First-principles data

* monoclinic PdSiSe3 (space group No. 12): r2SCAN + spin-orbit coupling (remark: The undoped crystal's own electrons and holes change the coefficient by 10 μV/K or more up to 10¹⁸ per cm³ at 900 K, and the second set's often at heavier doping and lower temperature too. Those values hang on the gap, and on giving electrons and holes the same relaxation time. r2SCAN usually makes a gap too narrow. HSE06 gives these bands a gap of 1.82 eV) intrinsic σ/τ at 600 K 0.00016 ×10¹⁸ per Ω m s, intrinsic σ/τ at 900 K 0.012 ×10¹⁸ per Ω m s
* monoclinic Sn3TeSeS (space group No. 11): HSE06 + spin-orbit coupling undoped electrical conductivity over relaxation time along the best-conducting direction at 300 K 7.8e-05 ×10¹⁸ per Ω m s, undoped electrical conductivity over relaxation time along the best-conducting direction at 600 K 0.037 ×10¹⁸ per Ω m s, undoped electrical conductivity over relaxation time along the best-conducting direction at 900 K 0.36 ×10¹⁸ per Ω m s, σ2/τ (undoped, 300 K) 5.9e-05 ×10¹⁸ per Ω m s, σ2/τ (undoped, 600 K) 0.030 ×10¹⁸ per Ω m s, σ2/τ (undoped, 900 K) 0.30 ×10¹⁸ per Ω m s